With HSE06, we obtain for Ba2Ga3Al4Ge (P-4m2, #115) a lowest zone-centre optic mode frequency (negative when imaginary) of 55.21 cm^-1.
Calculations on Sc7Ni2Te2 (Imm2) with PET-OMat-S (machine-learned potential) yield a volume per atom of 21.6 Å3/atom.
Calculations on AgRu (P4/mmm, #123) with WC (remark: doubtful) yield a magnetization M of 0.00 Bohr magnetons per atom.
Calculations on GdYO4 (Cm) with GGA-PBEsol yield a maximum site-projected spin moment of 6.774 Bohr magnetons.
Calculations on SnBi2ZrO6 (R3, #146) (+3% shear strain between [0001] and [1-100]) with LDA yield a computed smallest valence-to-conduction band gap at the same k-point of 1.957 eV.
Calculations on α-PbO2-type SnO2 (Pbcn) (-1.2% uniaxial strain along [001]) with TASK yield a strong-absorption onset (α = 10 μm⁻¹) of 5.095 eV, a R(589 nm) of 9.139 %, a real refractive index (589 nm) of 1.867, a k (589 nm) of 0.000, a real refractive index (193 nm) of 2.081 and a k (193 nm) of 0.319. When unstrained SnO2 (cassiterite, P42/mnm) is measured, the refractive index is 1.9968 (at 589 nm, anisotropic crystal).
Calculations on LaLiIn (P6_3/mmc, #194) with PET-MAD-S 1.6 (machine-learned potential) yield a lowest zone-centre optic mode frequency (negative when imaginary) of 66.70 cm^-1.
Calculations on CdAuF5 (P-1, #2) with GGA-PBEsol yield a bulk modulus B of 23 GPa.